Calculated properties

Li2PuBr6 in P-31c by r²SCAN+rVV10 -> net magnetization 0.44 Bohr magnetons per atom
InHfF6 in Fm-3m by DFT (r2SCAN) -> In 5s electron count per atom (filled states) 1.1, normalized first moment of the occupied In 5s projected density of states about the VBM -2.90 eV, In 5p electron count per atom (filled states) 0.4, normalized first moment of the occupied In 5p projected density of states about the VBM -7.01 eV, Hf 5d electron count per atom (filled states) 1.4, normalized first moment of the occupied Hf 5d projected density of states about the VBM -6.91 eV
AcNiTcO6 in P312 by r²SCAN+U -> E_f -2.11 eV per atom
KC3O4N5 in P2_1/c by DFT (r2SCAN) -> C44 9.0 GPa, C55 7.0 GPa, C66 5.9 GPa, C15 5.9 GPa, C25 0.1 GPa, C35 -0.6 GPa